According to r2SCAN, ZnO (P63mc) with Ti on 2.08% of the Zn sites (8.8×10²⁰ cm⁻³) (periodic array of neutral dopants, at the undoped r2SCAN lattice, no spin-orbit coupling) (remark: the same calculation in HSE06 missed its lab check) has a computed dopant-induced band-gap change ΔE_g between host-derived band edges of -0.007 eV.

At the TASK on r²SCAN geometries level, Si-doped InGaZnO4 (R3m, 6.25% of Ga sites, 7.7×10²⁰ cm⁻³) (Ga/Zn layer-ordered crystal, periodic neutral dopants, pristine r2SCAN cell, no SOC) (remark: the same calculation in HSE06 missed its lab check) shows a computed dopant-induced band-gap change ΔE_g between host-derived band edges of -0.023 eV.

At the r2SCAN level, GaN (P63mc) with Se on 2.78% of the N sites (1.2×10²¹ cm⁻³) (periodic array of neutral dopants, at the undoped r2SCAN lattice, no spin-orbit coupling) (remark: the same calculation in HSE06 missed its lab check) shows a computed dopant-induced band-gap change ΔE_g between host-derived band edges of -0.022 eV.

According to r2SCAN, β-Ga2O3 (C2/m) with 8.33% Zr occupancy of the Ga sublattice (N_Zr = 3.2×10²¹ cm⁻³) (neutral dopant in a periodic supercell, site coordinated by 6 O, undoped r2SCAN lattice parameters, without SOC) (remark: the same calculation in HSE06 missed its lab check) has a computed dopant-induced band-gap change ΔE_g between host-derived band edges of 0.269 eV.

According to HSE06 on r²SCAN geometries, R3m-phase InGaZnO4 doped on the In site at Tl/(Tl + In) = 25 at.% (3.1×10²¹ Tl atoms/cm³) (Ga/Zn layer-ordered crystal, periodic neutral dopants, pristine r2SCAN cell, no SOC) (remark: this method missed its lab check) has a computed dopant-induced band-gap change ΔE_g between host-derived band edges of -0.284 eV.

At the TASK on r²SCAN+rVV10 geometries level, 2H-phase MoSe2 (P63/mmc) with 3.12% V-for-Mo substitution (dopant concentration 5.0×10²⁰ cm⁻³) (layered bulk, neutral dopants in a periodic supercell, undoped r2SCAN+rVV10 lattice parameters, without SOC) (remark: the same calculation in HSE06 missed its lab check) shows a computed dopant-induced band-gap change ΔE_g between host-derived band edges of -0.046 eV.

According to LAK on r²SCAN+rVV10 geometries, 2H-WS2 (space group P63/mmc) doped with 2.3×10²¹ cm⁻³ vanadium occupying 12.5% of the tungsten sites (layered bulk, neutral dopants in a periodic supercell, undoped r2SCAN+rVV10 lattice parameters, without SOC) (remark: the same calculation in HSE06 missed its lab check) has a computed dopant-induced band-gap change ΔE_g between host-derived band edges of -0.149 eV.

At the r2SCAN level, Si3Ge (P-4m2) with Sn on 1.56% of the Ge sites (1.9×10²⁰ cm⁻³) (ordered alloy, periodic array of neutral dopants, at the undoped r2SCAN lattice, no spin-orbit coupling) (remark: the same calculation in HSE06 missed its lab check) shows a computed dopant-induced band-gap change ΔE_g between host-derived band edges of -0.008 eV.